Simulation summary

DFT-r2SCAN gives Al2B4SbAs5 (No. 8) a density of 4.744 g/cm^3, an average nearest-neighbor distance of 2.161 Å, a unit-cell parameter a of 13.43 Å, a unit-cell edge length b of 3.582 Å, a c of 8.985 Å and a lattice parameter β (conventional cell) of 106.0 degrees.